Computed values

At the r2SCAN level, the 24 Ga atoms in amorphous InGaZnO4 (cooled at 270 K/ps) (defect-free, quenched sample 6) (remark: not checked against measurements; a learned potential made the glass) shows an average initial-state chemical shift in Ga 1s binding energy for the 18 sites that are 4-fold coordinated by oxygen, referenced to the mean over all gallium sites of 0.00 eV and an average initial-state chemical shift in Ga 1s binding energy for the 5 sites that are 5-fold coordinated by oxygen, referenced to the mean over all gallium sites of 0.02 eV. At the HSE06 on r2SCAN geometries level, an In atom (bonded to 6 O at 2.07 to 2.59 Å) in a-InGaO (In:Ga = 1:1) (no defects, quench #2) (remark: such values missed their lab check, which had only other elements; a learned potential made the glass) shows a ¹¹⁵In NMR quadrupolar coupling parameter C_Q of -257 MHz.